r2SCAN predicts that Ag2BaO2 in I4_1/amd has a nearest neighbours (Ag–O) of 2.08 Å and a nearest neighbours (Ba–O) of 2.58 Å. r2SCAN gives La5B2O2N4 in C2/m a nearest neighbours (B–N) of 1.49 Å, a nearest neighbours (La–N) of 2.46 Å and a nearest neighbours (La–O) of 2.56 Å. r2SCAN predicts that BiZn3Sr3 in P6_3/m has a nearest neighbours (Zn–Zn) of 2.63 Å, a nearest neighbours (Sr–Zn) of 3.26 Å and a nearest neighbours (Sr–Bi) of 3.42 Å. r2SCAN predicts that Cu3Te2Se in Imm2 has a nearest neighbours (Cu–Se) of 2.35 Å and a nearest neighbours (Cu–Te) of 2.53 Å. r2SCAN predicts that GaCu2SbS4 in Pmn2_1 has a nearest neighbours (Ga–S) of 2.26 Å, a nearest neighbours (Cu–S) of 2.30 Å and a nearest neighbours (Sb–S) of 2.59 Å. r2SCAN gives Zn4Ag3Mg2 in C2/m a nearest neighbours (Zn–Zn) of 2.71 Å, a nearest neighbours (Ag–Zn) of 2.72 Å and a nearest neighbours (Mg–Ag) of 2.78 Å. r²SCAN+rVV10 predicts that Cs3Na2TiP3 in Cmce has a nearest neighbours (Ti–P) of 2.40 Å, a nearest neighbours (Na–P) of 2.84 Å, a nearest neighbours (Cs–P) of 3.50 Å and a nearest neighbours (Cs–Na) of 3.53 Å. r²SCAN+U predicts that MoCa2NaF8 in Cmmm has a nearest neighbours (Mo–F) of 2.06 Å, a nearest neighbours (Na–F) of 2.18 Å and a nearest neighbours (Ca–F) of 2.20 Å. r2SCAN predicts that Ti2Ta4Nb in P-1 has a nearest neighbours (Ti–Ti) of 2.79 Å, a nearest neighbours (Ti–Nb) of 2.80 Å and a nearest neighbours (Ta–Nb) of 2.81 Å. r²SCAN+U gives Mo2ScCaO8 in I-4 a nearest neighbours (Mo–O) of 1.78 Å, a nearest neighbours (Sc–O) of 2.17 Å and a nearest neighbours (Ca–O) of 2.35 Å. r2SCAN predicts that YYbGe2O7 in C2 has a nearest neighbours (Ge–O) of 1.74 Å, a nearest neighbours (Yb–O) of 2.21 Å and a nearest neighbours (Y–O) of 2.24 Å. r2SCAN gives SnCsSbF6 in P3 a nearest neighbours (Sb–F) of 1.97 Å, a nearest neighbours (Sn–F) of 2.08 Å and a nearest neighbours (Cs–F) of 2.99 Å. r2SCAN predicts that Cu2Au5Ga2 in C2/m has a nearest neighbours (Au–Ga) of 2.62 Å and a nearest neighbours (Cu–Au) of 2.64 Å. r²SCAN+U gives NpNiAc2O8 in P-1 a nearest neighbours (Ni–O) of 1.78 Å, a nearest neighbours (Np–O) of 1.88 Å and a nearest neighbours (Ac–O) of 2.47 Å. r2SCAN predicts that CuTlIF2 in P2_1/m has a nearest neighbours (Cu–F) of 1.84 Å, a nearest neighbours (Cu–I) of 2.72 Å and a nearest neighbours (Tl–F) of 2.80 Å. r²SCAN+rVV10 predicts that C7H19CoN12 in P-1 has a nearest neighbours (N–H) of 1.02 Å, a nearest neighbours (C–H) of 1.09 Å, a nearest neighbours (N–N) of 1.15 Å, a nearest neighbours (C–N) of 1.47 Å and a nearest neighbours (Co–N) of 1.94 Å. r²SCAN+rVV10 gives Pb2Fr2O3 in I2_13 a nearest neighbours (Pb–O) of 2.17 Å and a nearest neighbours (Fr–O) of 3.21 Å. r2SCAN predicts that CaInGaSn in Pmmm has a nearest neighbours (Ca–Ga) of 3.20 Å and a nearest neighbours (In–Sn) of 3.20 Å. r2SCAN predicts that IrNiLa in Imma has a nearest neighbours (Ni–Ni) of 2.59 Å, a nearest neighbours (Ni–Ir) of 2.65 Å and a nearest neighbours (La–Ni) of 3.05 Å. r2SCAN gives Ga3Lu5O in I4/mcm a nearest neighbours (Lu–O) of 2.18 Å, a nearest neighbours (Ga–Ga) of 2.66 Å and a nearest neighbours (Lu–Ga) of 2.95 Å. r2SCAN predicts that AlRhY4 in F-43m has a nearest neighbours (Y–Rh) of 2.80 Å, a nearest neighbours (Al–Al) of 2.96 Å and a nearest neighbours (Y–Al) of 3.31 Å. r²SCAN+rVV10 predicts that C13H17ClN2O3S in P-1 has a nearest neighbours (H–N) of 1.02 Å, a nearest neighbours (C–H) of 1.08 Å, a nearest neighbours (C–O) of 1.22 Å, a nearest neighbours (C–N) of 1.34 Å, a nearest neighbours (C–C) of 1.39 Å and a nearest neighbours (C–S) of 1.68 Å. r2SCAN gives ZrPd6Ag in P4/mmm a nearest neighbours (Pd–Pd) of 2.80 Å, a nearest neighbours (Zr–Pd) of 2.80 Å and a nearest neighbours (Pd–Ag) of 2.81 Å. r²SCAN+rVV10 predicts that BiNa3Cl6 in C2 has a nearest neighbours (Bi–Cl) of 2.70 Å and a nearest neighbours (Na–Cl) of 2.75 Å. r²SCAN+rVV10 predicts that Pb2Tl2Te3 in C2/m has a nearest neighbours (Pb–Te) of 2.99 Å and a nearest neighbours (Tl–Te) of 3.19 Å. r2SCAN predicts that Ga2Pd2YLa in P-3m1 has a nearest neighbours (Pd–Ga) of 2.60 Å, a nearest neighbours (Y–Pd) of 3.05 Å and a nearest neighbours (La–Ga) of 3.30 Å. r2SCAN predicts that PtLa2KO5 in P4/mbm has a nearest neighbours (Pt–O) of 1.95 Å, a nearest neighbours (La–O) of 2.35 Å and a nearest neighbours (K–O) of 2.92 Å. r2SCAN predicts that TcLiO4 in P-1 has a nearest neighbours (Tc–O) of 1.69 Å and a nearest neighbours (Li–O) of 2.00 Å. r2SCAN predicts that Cu4AuZn4 in I4/mmm has a nearest neighbours (Cu–Cu) of 2.55 Å, a nearest neighbours (Cu–Zn) of 2.62 Å and a nearest neighbours (Au–Zn) of 2.64 Å. r2SCAN gives AlCu4Y2Ge3 in P-4m2 a nearest neighbours (Cu–Ge) of 2.36 Å, a nearest neighbours (Cu–Al) of 2.46 Å and a nearest neighbours (Y–Ge) of 3.04 Å. r²SCAN+U+rVV10 predicts that TcCu2CsI8 in C2/m has a nearest neighbours (Cu–I) of 2.54 Å, a nearest neighbours (Tc–I) of 2.72 Å and a nearest neighbours (Cs–I) of 3.86 Å. r²SCAN+rVV10 predicts that C11H11FO2 in P2_1 has a nearest neighbours (C–H) of 1.08 Å, a nearest neighbours (C–F) of 1.36 Å, a nearest neighbours (C–O) of 1.37 Å and a nearest neighbours (C–C) of 1.38 Å.